Within r2SCAN+rVV10, ordered Mg$_{0.5}$Cd$_{0.5}$SnP$_{2}$ (space group I$\bar{4}$) is found to have a shear modulus of 29.9 GPa, a Young's modulus of 77.8 GPa, a Poisson ratio of 0.30, a density of 4.14 g/cm³, a hydrostatic bulk modulus of 65.9 GPa and a universal anisotropy index of 0.77.
Within r²SCAN, CuAg4Au5 (space group P4/mmm) is found to have a shear modulus of 29.0 GPa, a Young's modulus of 81.0 GPa, a Poisson ratio of 0.40, a density of 14.6 g/cm³, a hydrostatic bulk modulus of 132 GPa and a universal anisotropy index of 0.84.
Within r²SCAN, LaCu$_{3}$Au$_{2}$ (space group P6/mmm) is found to have a shear modulus of 34.9 GPa, a Young's modulus of 95.2 GPa, a Poisson ratio of 0.36, a density of 11.2 g/cm³, a hydrostatic bulk modulus of 116 GPa and a universal anisotropy index of 0.10.
Ca$_{2}$Pd$_{3}$Si$_{2}$ (space group C2/m) was studied in r²SCAN, where its shear modulus equals 37.2 GPa, its Young's modulus equals 95.7 GPa, its Poisson ratio equals 0.28, its density equals 5.67 g/cm³, its hydrostatic bulk modulus equals 73.2 GPa and its universal anisotropy index equals 0.64.
Ca₄AuInN₂ (space group Amm2) was studied in r²SCAN, where its shear modulus equals 25.4 GPa, its Young's modulus equals 65.8 GPa, its Poisson ratio equals 0.30, its density equals 4.95 g/cm³, its hydrostatic bulk modulus equals 53.0 GPa and its universal anisotropy index equals 1.4.
Within r²SCAN, Ca$_{3}$Ir(CN)$_{3}$ (space group P6$_{3}$/m) is found to have a shear modulus of 24.4 GPa, a Young's modulus of 65.9 GPa, a Poisson ratio of 0.35, a density of 4.03 g/cm³, a hydrostatic bulk modulus of 72.9 GPa and a universal anisotropy index of 1.0.
TaAu5 (space group P-62m) was studied in r²SCAN, where its shear modulus equals 47.5 GPa, its Young's modulus equals 131 GPa, its Poisson ratio equals 0.38, its density equals 18.6 g/cm³, its hydrostatic bulk modulus equals 180 GPa and its universal anisotropy index equals 0.71.
praseodymium ruthenate (Pr$_{2}$Ru$_{2}$O$_{7}$) (space group Fd$\bar{3}$m) was studied in r²SCAN, where its shear modulus equals 82.8 GPa, its Young's modulus equals 218 GPa, its Poisson ratio equals 0.32, its density equals 6.96 g/cm³, its hydrostatic bulk modulus equals 197 GPa and its universal anisotropy index equals 0.03.
Y4Ge3 (space group I-43d) was studied in r²SCAN, where its shear modulus equals 46.2 GPa, its Young's modulus equals 114 GPa, its Poisson ratio equals 0.23, its density equals 5.50 g/cm³, its hydrostatic bulk modulus equals 71.5 GPa and its universal anisotropy index equals 0.28.
Within r²SCAN, C14 Laves phase NbFe$_{2}$ is found to have a shear modulus of 93.3 GPa, a Young's modulus of 237 GPa, a Poisson ratio of 0.27, a density of 8.25 g/cm³, a hydrostatic bulk modulus of 174 GPa and a universal anisotropy index of 0.11.
Pd$_{6}$Zn$_{2}$P (space group P$\bar{6}$2m) was studied in r²SCAN, where its shear modulus equals 25.7 GPa, its Young's modulus equals 73.1 GPa, its Poisson ratio equals 0.42, its density equals 10.2 g/cm³, its hydrostatic bulk modulus equals 151 GPa and its universal anisotropy index equals 18.
Within r²SCAN, Sr2Ca6RhAu (space group Fm-3m) is found to have a shear modulus of 13.9 GPa, a Young's modulus of 35.3 GPa, a Poisson ratio of 0.27, a density of 3.12 g/cm³, a hydrostatic bulk modulus of 25.9 GPa and a universal anisotropy index of 0.29.